{"compound": "CaZrN2", "space_group": "Imma", "method": "N12", "remark": "doubtful: it includes the strain energy of another functional's geometry", "ΔE relative to the R-3m configuration [meV/atom]": 126.4}